Computed values

gas-phase dissociative ionization e⁻ + HfEtCl2 → HfEtCl + Cl⁺ + 2 e⁻ by PBE0-D3(BJ)//ωB97X-D3(BJ) (remark: not checked against measurements; the spin-orbit correction may lower a closed shell slightly too much) -> thermochemical reaction threshold ΔE(0 K) 18.31 eV
non-crystalline In-Zn oxide of metal composition In:Zn = 1:1, Zn atom (bonded to 4 O at 1.91 to 2.03 Å) (the 2nd highest in coupling of 3 such), defect-free, melt-quenched sample 1 by DFT (r2SCAN) (remark: such values missed their lab check; a learned potential made the glass) -> ⁶⁷Zn quadrupole coupling constant (C_Q) 11.3 MHz, quadrupole asymmetry parameter η 0.42
C_O in a-HfO$_2$ between ruthenium electrodes with (0001) surfaces, 1.3 Å from the outermost atomic plane of the electrode at interface 1, coordinated by 3 Hf and 1 Ru, 10.5×10¹³ cm⁻² by hybrid DFT (HSE06) (remark: one site in one model; the defect moves or rebonds away from this site; includes another atom's leaving its site; includes a wider rearrangement of the stack; run without spin; only its sign was checked against measurements) -> ΔΦ$_e$, positive for increasing effective work function 0.13 eV
Cu-Al compound CuAl$_2$ (I4/mcm, #140), freestanding (100) thin film (t = 1.1 nm), 11 atomic layers, symmetric Al termination, as-cut d$_{12}$ = 1.09 Å to the subsurface Al layer by PBEsol on rescaled r²SCAN geometries -> Fermi-level DOS per atom 0.350 states/(eV atom)
molybdenum silicide MoSi$_2$ (I4/mmm, #139), substitutional Ar (Ar_Mo) in the off-centre configuration by PBEsol + defect scattering theory (remark: not checked against measurements; only the initial slope, as a whole at.% may add far less; may not be converged with the cell's size) -> Tr(Δρ$_0$)/(3c) (c → 0) 163 μΩ cm per at.%
H$_2$SO$_4$ attack on cluster-modeled low-k organosilicate (Si(CH$_3$)(OH)$_2$-OSiH$_3$) in water with Si-O bond rupture, explicit solvation by 3 extra waters, 1 molar etchant in preassociated form, associative channel by r²SCAN-D4/SMD//B3LYP-D4 (remark: this method missed its lab check) -> Gibbs energy change ΔG for forming the prereaction complex from the separated reactants at 25 °C 6.9 kJ mol⁻¹, free energy of TS1 (Si–O formation with H transfer) relative to the isolated reactants at 25 °C 62.6 kJ mol⁻¹, ΔG of the adduct intermediate with respect to the separate reactants at 25 °C 56.3 kJ mol⁻¹, Gibbs free energy ΔG at 25 °C of the second transition state, in which the Si–O bond breaks and H is transferred, referenced to infinitely separated reactants 78.3 kJ mol⁻¹, product-complex free energy at 25 °C, referenced to the free reactants 29.3 kJ mol⁻¹
ligand redistribution AlH(CH$_3$)$_2$(g) + SiH$_2$Cl$_2$(g) → AlH$_2$(CH$_3$)(g) + SiHCl$_2$CH$_3$(g) by ωB97X-D3(BJ) -> Al-H bond length in the first product (bond formed by the reaction) 1.59 Å, BO_Mayer(Al–H) of the new bond in product 1 0.95, Al Hirshfeld charge (first product) 0.52 e, Si-C distance (new bond, second product) 1.85 Å, Mayer bond order of the new Si-C bond in the second product 1.15, Hirshfeld charge at the Si center of the second product 0.36 e
Mo adatom on freestanding pristine h-BN monolayer, biaxially stretched by 2%, adsorption site, 72-atom periodic sheet by HSE06+rVV10 on r²SCAN+rVV10 geometries -> highest occupied level relative to vacuum on the atom side -4.47 eV, E$_{LUMO}$ vs. vacuum level on the side with the atom -1.79 eV
clean β-Ga$_2$O$_3$(010) surface, surface Ga atom (bonded to 3 O, and to O of the adsorbate; 0.2 Å below the adsorbate-free surface's top heavy atom) beside reacted acetylacetone (enol) (split into C5H7O2 (on Ga) and H (on O)), surface concentration Γ = 0.73 nm⁻² by PBEsol ΔSCF on r²SCAN+rVV10 geometries (remark: its lab check passed, but had no case like this; the surface is metastable, as it has a lower form; its calibration, in a metal, may not carry over; other products may be lower) -> Ga 2p3/2 binding energy (referenced to the vacuum level of the adsorbate-free surface, calibrated to one measured line) 1122.82 eV
non-crystalline RuO$_2$ skin on Ru(0001) carrying 3.8 OH groups per nm² (native oxide of ruthenium, modelled), butanethiol adsorbed, 1.57 nm² of surface per supercell by rev-vdW-DF2//r²SCAN+rVV10 (remark: not checked against measurements; its electronic state is in doubt; one patch of a glass that a learned potential made) -> adsorption energy of the intact molecule, negative when bound -1.49 eV
Cu (Fm-3m, #225), Ru_Cu-N_i pair, 108-site cell, d$_{pair}$ = 3.12 Å, 3 host neighbors in common, CN(N–Cu) = 6 by RPBE on rescaled r²SCAN geometries (remark: not checked against measurements) -> binding energy E$_b$ (positive values indicate an attractive interaction) -0.102 eV
gallium-doped wurtzite Al$_{0.83}$Sc$_{0.17}$N (16.7% of cation sites), stress-free, single Al$_{32}$Sc$_8$Ga$_8$N$_{48}$ special quasirandom structure, collective polarization reversal through the hexagonal-BN-like intermediate by DFT (LDA) -> ferroelectric polarization P$_s$ along c, half of the total reversal 2P_s 126.1 μC/cm²
methylated a-SiO$_2$ representing SiOCH, with surface densities of 2.8 nm⁻² for Si-CH$_3$ and 1.4 nm⁻² for OH, tricarbonyl(trimethylenemethane)ruthenium adsorbed on a full inhibitor layer of butyl(dimethylamino)dimethylsilane (bound by SiMe2(nBu)(NMe2) + H* → SiC6H15* + C2H7N; 0.7 per nm²), 1.45 nm² of surface per supercell by optB88-vdW//r²SCAN+rVV10 (remark: not checked against measurements; one patch of a glass that a learned potential made; the slab may have a lower form) -> adsorption energy of the intact molecule, negative when bound -0.83 eV
a-WO$_3$ surface (4.1 OH nm⁻²) representing the native oxide of tungsten, reaction O-H* + Hf(NEtMe)4 → O-Hf(NEtMe)3* + HNEtMe (Hf(NEtMe)4 = tetrakis(ethylmethylamido)hafnium), 1.46 nm² surface unit cell, gas-phase pressure of 10 Pa by transition-state theory on rev-vdW-DF2//r²SCAN+rVV10 (remark: this method missed its lab check on sticking probabilities; an upper limit; no saddle was found; one patch of a glass that a learned potential made) -> log10 of the reactive sticking probability at 250 °C 0.0
isolated neutral Cu–Mo diatomic system, lowest state identified, atoms colliding head-on, vs. initial relative kinetic energy by scalar-relativistic PBE0 (remark: not checked against measurements) -> r$_{min}$ at 1 eV 1.880 Å, r$_{min}$ at 3 eV 1.752 Å, r$_{min}$ at 10 eV 1.536 Å, r$_{min}$ at 30 eV 1.299 Å, r$_{min}$ at 100 eV 1.036 Å, r$_{min}$ at 300 eV 0.812 Å
an adatom of Fe on free-standing monolayer phosphorene by r²SCAN+rVV10+SOC (remark: the same atoms are lower as another defect; such values missed their lab check) -> (+/0) defect level above the top of the valence band 0.08 eV, (+/0) defect level below the bottom of the conduction band 0.95 eV, defect level ε(+1/0) with respect to the vacuum level -5.11 eV
am-Al$_2$O$_3$ with a surface F concentration of 7.2 at./nm², C atom (bonded to 2 C and N) of intact adsorbed aniline, surface concentration Γ = 0.90 nm⁻² by PBEsol ΔSCF on r²SCAN+rVV10 geometries (remark: not checked against measurements; one small patch, and a learned potential made the glass; the surface is metastable, as it has a lower form; a bond of the surface opens) -> C 1s binding energy minus that of C attached to N and 2 C in gas-phase C₆H₅NH₂ 0.86 eV
thermal ALD of Mo on Mo(110) from MoO2I2, then O2, then NH3, doses: 10 Pa for 2 s then 100 Pa for 10 s then 100 Pa for 10 s, with 5 s purges by a mean-field microkinetic model on optB88-vdW//rev-vdW-DF2 (worse than guessing on published processes) (remark: this model missed its lab check; saturation is unsure, as dense layers rebuild the surface; no growth of Mo, with solid MoO2 favoured; that may be false, as this functional puts deposition too far uphill) -> net Mo growth per cycle at 100 °C 0.00 atoms/nm², net Mo growth per cycle at 200 °C 0.00 atoms/nm², net Mo growth per cycle at 300 °C 0.00 atoms/nm², net Mo growth per cycle at 400 °C 0.00 atoms/nm²
V_O near the a-Al$_2$O$_3$/a-In$_3$GaZn$_2$O$_8$ interface, mixed Ga/In/Zn coordination (1/1/1), 2.8 Å inside a-In$_3$GaZn$_2$O$_8$ from interface 2 by hybrid DFT (HSE06) (remark: one site in one model; includes a wider rearrangement of the stack; not converged with the cell's size; a lower structure may be missing; this method missed its lab check) -> U_eff = E(q+1) + E(q−1) − 2E(q) at q = +1 -0.95 eV
gas-phase dissociative electron attachment e⁻ + SbCl2(OEt) → SbCl(OEt)⁻ + Cl by B2GP-PLYP-D3(BJ)//ωB97X-D3(BJ) (remark: not checked against measurements) -> thermochemical reaction threshold ΔE(0 K) 2.07 eV
O vacancy in the near-interface region of crystalline monoclinic HfO$_2$(001) on amorphous SiO$_2$, 4.6 Å from interface 2 in a-SiO$_2$, coordinated by 2 Si by hybrid DFT (HSE06) (remark: one site in one model) -> integrated spin density in charge state 0 0.00 μB, R$_{min}$(Si-Si) across the vacancy (charge 0) 2.37 Å
rhodium silicide Rh$_2$Si (Pnma, #62), Si$_\text{i}$ center, Si-Si split interstitial on the Si site, lowest-energy configuration found by RPBE + dilute-defect thermodynamics with r²SCAN vibrations (remark: not checked against measurements) -> log10 of the equilibrium defect site fraction (per lattice site) at 400 °C, on-stoichiometry -25.7, log10 of the equilibrium defect site fraction (per lattice site) at 400 °C, 0.2 at.% Rh excess -30.6, log10 of the equilibrium defect site fraction (per lattice site) at 400 °C, 0.2 at.% Si excess -16.4
conversion of singlet octahedral [ZnF$_2$(H$_2$O)$_4$] to singlet trigonal bipyramidal [ZnF$_2$(H$_2$O)$_3$] in aqueous solution, water in the balanced reaction taken as liquid by ωB97M-V/SMD//B3LYP-D4 with no outer waters (remark: not checked against measurements) -> standard free energy change ΔG° at 25 °C -5.4 kJ mol⁻¹
fragmentation pathway [RuO$_2$I]⁺ → RuO$_2$ + [I]⁺ (gas phase) by ωB97M-V//ωB97X-D3(BJ) (remark: not checked against measurements; includes a large, rough spin-orbit shift; a ground state's spin is unsure) -> D(0 K) 2.37 eV
one Ag atom on free-standing monolayer 1H-MoS2 with one S vacancy in the upper face, at 2% biaxial tension by HSE06+rVV10 on r²SCAN+rVV10 geometries (remark: not checked against measurements) -> penetration barrier from above, relative to the landing site 4.66 eV, activation energy for passing through the sheet from below, starting from the landing site 3.32 eV
Sn substituting for one Al atom in the top layer of Al/Rh-terminated RhAl(110) by rev-vdW-DF2 -> height of Sn relative to the top atomic plane of the clean surface 0.51 Å, displacement Δr of Sn from its nominal lattice site 0.51 Å, shortest Sn–Rh distance 2.70 Å, shortest Sn–Al distance 3.05 Å, Bader effective charge of Sn 0.41 e, maximum host-atom displacement Δr$_{max}$ 0.05 Å
polar Pca2₁ ZrO$_2$ containing Ba on 3.12% of cation sites together with compensating O-site vacancies on 1.56% of O sites, ε$_{xx}$ = ε$_{yy}$ = -1% referred to the polar phase's (111) plane, this phase's own lowest-energy orientation, one SQS realization, Zr$_{31}$BaO$_{63}$ by DFT (LDA) (remark: not checked against measurements) -> energy relative to the polar orthorhombic Pca2_1 film 0.0 meV per formula unit
scandium-doped wurtzite GaN (12.5% of cation sites), relaxed lattice parameters and positions (zero stress), one Ga$_{42}$Sc$_6$N$_{48}$ SQS, no configurational averaging by DFT (r2SCAN) (remark: not checked against measurements) -> squared thickness-mode coupling factor k_t² 3.0 %
adsorbed SiH$_2$Cl$_2$ on clean MgO(100), coverage 0.71 × 10¹⁴ cm⁻², molecular state by ωB97M-V//r²SCAN+rVV10 (remark: not checked against measurements; a bond of the surface opens) -> adsorption energy E$_{ads}$ (negative = exothermic) -1.45 eV
otherwise H-covered Si(001)-2×1, reaction SiH2Cl2(g) → SiH2Cl* + Cl* (dissociative adsorption; SiH2Cl goes to the As atom and Cl to the Si atom) at the two atoms of one dimer (bare Si and bare As), 2.36 nm² cell by transition-state theory on HSE06-D3(BJ)//r²SCAN+rVV10 with a ωB97M-V cluster correction (remark: r2SCAN+rVV10 missed its lab check on barriers; a barrierless path may exist; a lower path may exist) -> log10 k (s⁻¹) for barrier crossing from the adsorbed state, 800 °C 8.5, log10 k (s⁻¹) for barrier crossing from the adsorbed state, 1000 °C 9.0
gaseous MoH(CH2CHCH2)Cp(OH)(CO) by ωB97X-D3(BJ) -> dipole moment μ 2.83 D
reaction SnH$_3$(NH$_2$)(g) + e⁻ → SnH$_3$⁻(g) + NH$_2$(g) by r²SCAN-D4//ωB97X-D3(BJ) (remark: not checked against measurements) -> thermochemical reaction threshold ΔE(0 K) 1.06 eV